First-principles data

[N12] Ba2Au6ZnGa (R-3m), (11-20) surface, 10.3 Å film: work function = 3.68 eV
[optB86b-vdW] trigonal Pt2Ag (10-11) surface (P-3m1), d_slab = 13.6 Å: work function = 5.37 eV
[LDA] monoclinic Cu5Sb (010) surface (C2/m), d_slab = 7.5 Å: work function = 4.70 eV
[r2SCAN] hexagonal Hf6GaBi2 (10-10) surface (P-62m), d_slab = 6.6 Å: work function = 3.90 eV